IrNTi2 (space group R-3m, No. 166) by PET-OMat-S (machine-learned potential) => energy of formation -1.26 eV per atom
MoPd2Si3Zr3 (space group Amm2, No. 38) by DFT (PBEsol) => energy of formation -0.95 eV per atom
double perovskite Ba2InO6Ta by HSE06 hybrid DFT => energy of formation -2.77 eV per atom
Ba2Li2S5Zr (space group C2/m, No. 12) by DFT-LDA (remark: doubtful: it includes the strain energy of another functional's geometry) => energy of formation -1.88 eV per atom
Bi2SeS (space group R3m) by r2SCAN meta-GGA => energy of formation -0.13 eV per atom
RbAuSeS2 (space group C2/c) by DFT-LDA => energy of formation -0.51 eV per atom
B3P2Sb (space group P-4m2, No. 115) by PET-MAD-S 1.6+D3(BJ) (machine-learned potential) => energy of formation -0.14 eV per atom
CsKSeS (space group P3m1) by RPA@r2SCAN => energy of formation -1.18 eV per atom
NbO8P2Sr (space group C2/m, No. 12) by SevenNet-0 (machine-learned potential) => energy of formation -2.57 eV per atom
GaAl2PAs2 (space group I-4m2) by vdW-DF3-opt1 => energy of formation -0.51 eV per atom
Ga2Mg6Pt (space group P-62m, No. 189) by r2SCAN meta-GGA => energy of formation -0.36 eV per atom
Ge2SbScSe5 (space group Cm, No. 8) by r2SCAN+rVV10 => energy of formation -0.67 eV per atom
CSiW2 (space group Pmm2, No. 25) by rMS-RPBEl => energy of formation 0.17 eV per atom
BiCuGe (space group F-43m, No. 216) by DFT (PBEsol) => energy of formation 0.17 eV per atom
Al2GaMn2Ru (space group I4mm, No. 107) by PET-OMat-S (machine-learned potential) => energy of formation -0.32 eV per atom
ordered InAs0.75P0.25 (space group Pm-3m, No. 221) by DFT-LDA => energy of formation -0.06 eV per atom
Rb3KSe2 (space group P-4m2) by r2SCAN meta-GGA => energy of formation -1.27 eV per atom
GeK2Mg3P4 (space group C222, No. 21) by rSCAN (remark: doubtful: it includes the strain energy of another functional's geometry) => energy of formation -0.63 eV per atom
AsO8Sc2Ta (space group Cmmm, No. 65) by N12 (remark: doubtful: it includes the strain energy of another functional's geometry) => energy of formation -2.59 eV per atom
C4MoSiTi2 (space group P3m1, No. 156) by LAK (remark: doubtful: it includes the strain energy of another functional's geometry) => energy of formation -0.06 eV per atom
F3Li (space group R-3m, No. 166) by WC (remark: doubtful: it relaxed to a cell whose proportions differ from the given one's by over 8%) => energy of formation -1.22 eV per atom
AlCu6Rh (space group P4/mmm, No. 123) by DFT-LDA (remark: doubtful: it includes the strain energy of another functional's geometry) => energy of formation -0.08 eV per atom
LaNaS2 (space group R3m, No. 160) by PET-OMAD-S (machine-learned potential) => energy of formation -1.70 eV per atom
H2KN (space group P21/m, No. 11) by PBEsol+D3(BJ) (remark: doubtful: it includes the strain energy of another functional's geometry) => energy of formation -0.48 eV per atom [experiment: formation enthalpy = -128.9 kJ/mol (single crystal, 298 K)]